Computed values

1. HfRu2B2 (space group I4/mmm), under 8 GPa pressure: DFT-r2SCAN electronic density of states near the Fermi level (within about 0.2 eV) 0.555 states/eV per atom
2. Mg6LaSc (space group P4/mmm): BLYP electronic density of states near the Fermi level (within about 0.2 eV) 0.602 states/eV per atom
3. YAgSi (space group P-6m2): DFT-PBEsol electronic density of states near the Fermi level (within about 0.2 eV) 0.485 states/eV per atom, average Fermi velocity 5.383 10⁵ m/s, Voigt–Reuss–Hill shear modulus 53.98 GPa, Young's modulus (Voigt–Reuss–Hill average) 135.8 GPa, elastic tensor component C11 210.2 GPa, elastic tensor component C12 70.17 GPa
4. YRh2Sn (space group I4/mmm): r²SCAN+SOC electronic density of states near the Fermi level (within about 0.2 eV) 0.383 states/eV per atom, average Fermi velocity 5.614 10⁵ m/s
5. SrIrCoB2 (space group I-4m2): vdW-DF electronic density of states near the Fermi level (within about 0.2 eV) 0.218 states/eV per atom
6. TiRh2Al3 (space group P4/mmm), (001) plane strained biaxially by +1.5%: AM05 electronic density of states near the Fermi level (within about 0.2 eV) 0.404 states/eV per atom, strain energy E_s 4.484 meV per atom, half-trace of the in-plane stress tensor (compression negative) 3.469 GPa
7. Ta2VMo (space group Fm-3m): BLYP electronic density of states near the Fermi level (within about 0.2 eV) 1.384 states/eV per atom, average Fermi velocity 4.611 10⁵ m/s, Voigt–Reuss–Hill shear modulus 49.47 GPa, Young's modulus (Voigt–Reuss–Hill average) 137.1 GPa, elastic tensor component C11 293.1 GPa, elastic tensor component C12 153.2 GPa
8. NbTi3C2N2 (space group I4/mmm), on the lattice of HfTi3C2N2: DFT-PBEsol electronic density of states near the Fermi level (within about 0.2 eV) 0.359 states/eV per atom
9. CoPt2NiSi2 (space group R3m), biaxially strained by +1.5% in the (0001) plane, cell otherwise fixed: DFT-PBEsol electronic density of states near the Fermi level (within about 0.2 eV) 0.351 states/eV per atom, strain energy E_s 9.446 meV per atom, half-trace of the in-plane stress tensor (compression negative) 7.155 GPa
10. RuSi (ruthenium monosilicide) (space group Cmcm): LAK electronic density of states near the Fermi level (within about 0.2 eV) 0.645 states/eV per atom, average Fermi velocity 4.748 10⁵ m/s
11. Zr6HfAl (space group P-6m2): WC electronic density of states near the Fermi level (within about 0.2 eV) 0.836 states/eV per atom
12. TaWCSe2 (space group P3m1): HISS electronic density of states near the Fermi level (within about 0.2 eV) 0.288 states/eV per atom
13. VB2 (vanadium diboride) (space group R-3m), uniaxial ε_[0001] = +1.6%, ε_⊥ = 0: DFT-r2SCAN electronic density of states near the Fermi level (within about 0.2 eV) 0.193 states/eV per atom, strain energy E_s 3.995 meV per atom, σ_uniaxial (tensile > 0) 9.213 GPa
14. ScHfPtZn (space group P4mm): MN15-L (remark: doubtful) electronic density of states near the Fermi level (within about 0.2 eV) 0.494 states/eV per atom, average Fermi velocity 4.002 10⁵ m/s
15. LaOsSi3 (space group I4mm): optB88-vdW electronic density of states near the Fermi level (within about 0.2 eV) 0.361 states/eV per atom
16. Cr2Co (space group Fd-3m), -1% biaxial strain in the (111) plane: DFT (LDA) (remark: doubtful: the average over energy may be far from the value at the Fermi level itself, and can even change the other way) electronic density of states near the Fermi level (within about 0.2 eV) 1.043 states/eV per atom